Calculated properties

| crystal | space group | theory | density [g/cm³] | energy above competing phases [meV/atom] | cohesive energy [eV/atom] | states at Fermi level [per eV per atom] |
|---|---|---|---|---|---|---|
| orthorhombic RhW7Se16 | Amm2, orthorhombic | r2SCAN+rVV10 | 8.84 | 90 | 5.01 | 0.10 |
| Sc5AsS4 | Immm | r2SCAN | 3.89 | 13 | 5.49 | 0.48 |
| ZrNb3C4 | R-3m | r2SCAN | 7.44 | 9 | 7.66 | 0.34 |
| trigonal Ta4MoC4 | P3m1, trigonal | r2SCAN | 13.56 | 35 | 8.13 | 0.41 |